| formula | space group | case | functional | remark | static dielectric constant |
|---|---|---|---|---|---|
| tetragonal Cs₂GeF₂Cl₄ | No. 139 | - | DFT (r2SCAN) | - | 5.8 |
| YTeF | Cmcm | - | DFT (r2SCAN) | - | 13.3 |
| Ba2Lu2O5 | P4/mmm | at 12 GPa | DFT-PBEsol | - | 35.9 |
| monoclinic Al₃GaSiO₈ | No. 8 | - | DFT (r2SCAN) | - | 9.0 |
| gittinsite (CaZrSi₂O₇) | - | - | DFT-PBEsol | - | 11.7 |
| cubic radium zirconium oxide RaZrO₃ | No. 221 | - | r2SCAN+D3(BJ)-ATM | - | 45.5 |
| tetragonal ordered BeSe₀.₅Te₀.₅ | No. 122 | ε_biax = +2.25% in the (100) plane, all other strains zero | DFT-PBEsol | - | 8.6 |
| rhombohedral potassium tin arsenide KSnAs | No. 160 | - | DFT-PBEsol | doubtful | 13.4 |
| orthorhombic Cd₂Be₂S₃Se | No. 25 | - | DFT (r2SCAN) | - | 9.2 |
| ScTaO4 | I41md | on the lattice of IrTaO4 | DFT (r2SCAN) | - | 31.5 |
| Sr2AsCl | R-3m | +1% biaxial strain in the (0001) plane | DFT (LDA) | doubtful | 14.7 |
| rhombohedral In₂Al₃As₃P₂ | No. 160 | biaxial ε_∥ = +1%, (0001) plane | DFT (r2SCAN) | - | 11.3 |